Within HSE06+D3(BJ), InSbS$_3$ (C2/m) (+0.5% biaxial strain in the (100) plane) (remark: without LO-TO splitting) is found to have a highest Γ-point phonon frequency of 332 cm-1.
Within PET-MAD-S 1.6 (machine-learned potential), ordered Mg$_{0.2}$Zn$_{0.8}$Se (I$\bar{4}$m2) (remark: without LO-TO splitting) is found to have a highest Γ-point phonon frequency of 338 cm-1.